Calculated properties

With r²SCAN, we obtain for Na on Al's site in zinc-blende AlAs (space group F-43m) (remark: this charge state isn't settled) a d_min(Na–As), q = 0 of 2.75 Å and a magnitude of the Na displacement from its lattice site for defect charge 0 of 0.83 Å. With HSE, we obtain for Na_Al in CuAu-I GaAlAs₂ (ordered phase of the alloy) (remark: this charge state isn't settled) a d_min(Na–As), q = +1 of 2.72 Å and a magnitude of the Na displacement from its lattice site for defect charge +1 of 0.37 Å.